Simulation summary

## otherwise H-terminated Si(110), band of the Si-H stretch of SiH bonded to three Si (2 modes per cell) at the reacting site before the step SiH3Cl(g) → SiH3* + Cl* (at two bonded surface atoms (bare Si and bare Si)), 1.3 nm² cell
DFT-PBEsol results
average length of the bonds undergoing the stretching vibration: 1.509 Å

## 2H-molybdenum(IV) selenide, tantalum interstitial
DD-RSH-CAM results
remark: a lower state may be missing; spin-orbit coupling matters here, and is left out; less sure for a partly filled d or f shell; this method missed its lab check
transition level ε(+2/-1) measured from the VBM: 0.93 eV
transition level ε(+2/-1) measured down from the CBM: 0.46 eV

## amorphous indium-gallium oxide (2:1 In:Ga), O atom (bonded to 3 In and 1 Ga; 3.76 Å from the defect) at an O vacancy (charge +2; the missing O was bonded to 1 In and 2 Ga; nearest metals Ga at 2.1 Å, In at 2.4 Å, Ga at 2.6 Å, In at 3.3 Å and In at 3.3 Å)
HSE06 on r2SCAN geometries results
remark: such values missed their lab check; a learned potential made the glass
oxygen-17 quadrupolar coupling C_Q: -1.99 MHz

## bare AlN(10-10), surface Al atom (bonded to 3 N, and to Cl of the adsorbate; 0.1 Å below the adsorbate-free surface's top heavy atom) beside reacted BCl3 (split into BCl2 (on Al and N) and Cl (on Al)), coverage 1.08 per nm²
r2SCAN+rVV10 results
remark: other products may be lower
d_min(Al–N): 1.80 Å
maximum Al–N bond length: 1.92 Å
aluminum–chlorine bond distance to the adsorbate: 2.52 Å

## Li4Ba3Sn8 [C2/m], r2SCAN structure, axes b < c < a
DFT-r2SCAN results
average Fermi velocity: 4.70 ×10⁵ m/s

## the reaction Al(CH3CH(CH2)CH3)2(EtCp)* → Al(CH3CH(CH2)CH3)2* + (EtCp)* on Al/Co-terminated CoAl(110)
harmonic transition-state theory on RPBE//rev-vdW-DF2 results
log10(k_rev/s⁻¹) at 300 °C, per site at unit coverages: 7.2
base-10 logarithm of the reactive sticking coefficient at 300 °C: -6.1

## trimethyl(pyrrolidino)silane adsorbed on amorphous SiO2 with 2.1 OSiMe3 and 2.1 OH per nm², coverage 0.69 per nm², intact
r2SCAN+rVV10 results
remark: not checked against measurements; one small patch, and a learned potential made the glass; the surface is metastable, as it has a lower form
adsorption energy, defined as E(adsorbate/surface) − E(surface) − E(free adsorbate): -0.69 eV

## gas-phase reaction Ir(iPr-amd)(CO)2 → Ir(iPr-amd)(CO) + CO, iPr-amd: N,N'-diisopropylacetamidinato
a collision-limit estimate on ωB97M-V//PBE0-D3(BJ) results
remark: not checked against measurements
maximum possible log10 k∞ at 200 °C, k∞ in s⁻¹: -11.2
maximum possible log10 k∞ at 300 °C, k∞ in s⁻¹: -6.0
maximum possible log10 k∞ at 400 °C, k∞ in s⁻¹: -2.5

## gas-phase conversion of the N,N'-dimethylacetamidinate complex Ir(Me-amd)(CO)₂ to IrH(Me-amd)Cl(CO)₂ by oxidative addition of HCl, Me-amd: N,N'-dimethylacetamidinate
ωB97X-D3(BJ) results
entropy of activation at 298 K with respect to the free reactants (singlet channel, 1 bar standard state): -158.8 J/(mol K)
ΔZPVE from the separated reactants to the singlet TS: 3.5 kJ/mol

## reaction Ru(Me-amd)* + O* → Ru(CH3NC(CH3)NCH2)* + OH* on Ru(0001), Me-amd: N,N'-dimethylacetamidinate
r2SCAN+rVV10//rev-vdW-DF2 results
remark: the same calculation in rev-vdW-DF2 missed its lab check; the barrier may be too low, as DFT didn't follow the whole path
activation energy relative to the separately adsorbed reactants: 1.92 eV

## amorphous In-Ga-Zn oxide (In:Ga:Zn = 1:1:2), H atom (neighbours Zn at 1.78 Å (which has 5 O); nearest O at 2.14 and 2.38 Å) with the most spin in its sphere at interstitial H (charge 0; as H on metal; nearest metals Zn at 1.8 Å, Ga at 2.7 Å, Zn at 2.9 Å, In at 2.9 Å and In at 3.2 Å)
DFT-r2SCAN results
remark: a learned potential made the glass; the structure isn't a minimum in HSE06; this form is never the stable one in HSE06
¹H isotropic hyperfine coupling constant: 1076 MHz
weakest principal hyperfine coupling to the hydrogen-1 nucleus: 1071 MHz
middle eigenvalue of the ¹H hyperfine matrix (ordered by magnitude): 1077 MHz
¹H hyperfine interaction along the principal axis of strongest coupling: 1080 MHz

## Ga vacancy plus added H near the amorphous HfO₂/amorphous InGa₃Zn₂O₈ interface, 3.0 Å into the amorphous InGa3Zn2O8 from interface 1
DFT-HSE06 results
remark: one site in one model; the defect moves or rebonds away from this site; includes a wider rearrangement of the stack; the passivant doesn't stay bonded at the defect; its depth differs with its charge; not checked against measurements
binding energy of H relative to a free H atom (positive if bound), charge state +1 before and after binding: 5.12 eV

## polar orthorhombic (Pca21) ZrO2 with uncompensated vacancies on 3.12% of the O sites, (111) film at -2% biaxial strain, Zr32O62 cell, single domain, axis 1 the long one and 3 along the polarization as counted from fluorite
DFT-PBEsol results
remark: not checked against measurements
piezoelectric tensor element e33: -2.54 C/m2
piezoelectric tensor element e31: -1.10 C/m2
piezoelectric tensor element e32: -1.90 C/m2
piezoelectric tensor element e15: -0.14 C/m2
piezoelectric tensor element e24: 0.79 C/m2

## the gas-phase ligand exchange BBr3 + Si2H6 → BHBr2 + SiH3SiH2Br
transition-state theory with Eckart tunneling on CCSD(T)//ωB97X-D3(BJ) results
remark: not checked against measurements; its basis overbinds saddles with such heavy atoms, so the barrier is probably too low
common logarithm of the high-pressure limiting rate coefficient in cm³ molecule⁻¹ s⁻¹ at 100 °C: -26.2
common logarithm of the high-pressure limiting rate coefficient in cm³ molecule⁻¹ s⁻¹ at 200 °C: -23.7
common logarithm of the high-pressure limiting rate coefficient in cm³ molecule⁻¹ s⁻¹ at 300 °C: -22.1
common logarithm of the high-pressure limiting rate coefficient in cm³ molecule⁻¹ s⁻¹ at 400 °C: -20.9

## β-Si3N4(0001) with 6.0 OH and 6.0 NH per nm², carrying the product of O-H* + MoCl5 → O-MoCl4* + HCl, reaction MoCl4* + H2 → MoHCl3* + HCl, 1.50 nm² cell, gas at 10 Pa
transition-state theory on optB88-vdW//r2SCAN+rVV10 results
remark: not checked against measurements; the precursor's own reaction is doubtful; the slab has a lower form
base-10 logarithm of the per-site net rate in s⁻¹ at 150 °C, assuming no competing reactions: -10.8
base-10 logarithm of the per-site net rate in s⁻¹ at 250 °C, assuming no competing reactions: -8.4
base-10 logarithm of the per-site net rate in s⁻¹ at 350 °C, assuming no competing reactions: -6.7
base-10 logarithm of the per-site net rate in s⁻¹ at 450 °C, assuming no competing reactions: -5.5

## monoclinic (P21/c) HfO2 with Sr on 6.25% of the cation sites and compensating vacancies on 3.12% of the O sites, stress-free, one quasi-random Hf30Sr2O62 cell
r2SCAN+rVV10 results
effective coordination number of Sr: 5.8
mean bond length at Sr sites: 2.399 Å
effective coordination number of Hf: 6.5
mean bond length at Hf sites: 2.118 Å
effective coordination number of O: 3.3
mean bond length at O sites: 2.125 Å